{"formula": "Si9C", "sg": "R3m", "case": "neutral V_Si (site 8 of 9), 40-atom cell", "xc": "GFN1-xTB (tight binding)", "average DOS within approximately ±0.4 eV of the Fermi level [states/eV per atom]": 0.231}
{"formula": "PbSnO3", "sg": "Cmcm", "case": "(110) surface plane, 12.4 Å film", "xc": "PBE", "VBM depth below vacuum [eV]": 5.4}
{"formula": "InGaPAs", "sg": "Cm", "case": "(010) surface plane, 10.2 Å film", "xc": "PBEsol", "VBM depth below vacuum [eV]": 5.1}
{"formula": "Ni2AsSb", "sg": "P-6m2", "case": "neutral As vacancy, 32-atom cell", "xc": "PBEsol", "average DOS within approximately ±0.4 eV of the Fermi level [states/eV per atom]": 0.604}
{"formula": "Sn4GeS5Se5", "sg": "P3m1", "case": "Bi_Sn (site 4 of 4), 25% Bi", "xc": "PBE+D3(BJ)", "lattice constant a [Å]": 3.721, "lattice constant c [Å]": 29.35, "mean dopant–neighbour distance over the 6 closest atoms [Å]": 2.831, "relative change in mean atomic volume [%]": 1.062}
{"formula": "NiFe", "sg": "P4/nmm", "case": "(100) surface, 6.2 Å film", "xc": "PBE", "E_surf [J/m^2]": 2.3}
{"formula": "CuAu-type MgIn", "case": "(110) surface plane, 6.9 Å film", "xc": "PBE", "electron work function [eV]": 3.8}
{"formula": "TaPtS3Se", "sg": "P3m1", "case": "N_S (site 2 of 3), 1 in 12", "xc": "rev-vdW-DF2", "average DOS within approximately ±0.4 eV of the Fermi level [states/eV per atom]": 0.361}